First-principles data

When NbOBrI2 (space group C2, monoclinic) is calculated with MACE-MPA-0+D3(BJ) (machine-learned potential), the formation energy is -1.44 eV per atom.
When Co5Se8 (space group F-43m, cubic) is calculated with r2SCAN, the formation energy is -0.30 eV per atom.
When a 2D sheet of Hf4SnS10 (space group C2/m, monoclinic) (layer count 1) is calculated with r²SCAN+D3(BJ), the formation energy is -1.54 eV per atom.
We ran r2SCAN on Ag2Cu7 (space group P-31m, trigonal) and found that its formation energy is 0.10 eV per atom.